First-principles data

Calculations on the reaction 2 SiC4H11O3* → SiC4H12O3* + C4H9 + SiHO3* at a full inhibitor layer of butyltrihydroxysilane (bound by Si(nBu)(OH)3 → SiC4H11O3* + ½ H2; 5.1 per nm²) on Ru(0001) (clean surface) (surface cell area 1.57 nm²) with r2SCAN+rVV10 yield a d<sub>TS</sub>(Si–C) of the bond cleaved in the reaction of 2.59 angstrom, a lower bound on the saddle-point imaginary frequency of 438 cm^-1 and a zero-point energy correction to the activation energy of -0.08 eV.

Calculations on the reaction C5H14NSi* → CH2* + C4H12NSi* at a full inhibitor layer of (dimethylamino)trimethylsilane (bound by SiMe3(NMe2) → SiC5H14N* + ½ H2; 2.0 per nm²) on bare W(110) (1.48 nm² cell) with r2SCAN+rVV10 yield a d<sub>TS</sub>(Si–C) of the bond cleaved in the reaction of 2.07 angstrom, a lower bound on the saddle-point imaginary frequency of 86 cm^-1 and a zero-point energy correction to the activation energy of -0.01 eV.

Calculations on the reaction C4H11O3Si* → C4H9* + H2O3Si* at a full inhibitor layer of butyltrihydroxysilane (bound by Si(nBu)(OH)3 → SiC4H11O3* + ½ H2; 5.4 per nm²) on Cu(111) (clean surface) (surface cell area 1.48 nm²) with r2SCAN+rVV10 (remark: the reference surface relaxed to a lower form) yield a d<sub>TS</sub>(Si–C) of the bond cleaved in the reaction of 2.62 angstrom, a lower bound on the saddle-point imaginary frequency of 212 cm^-1 and a zero-point energy correction to the activation energy of -0.08 eV.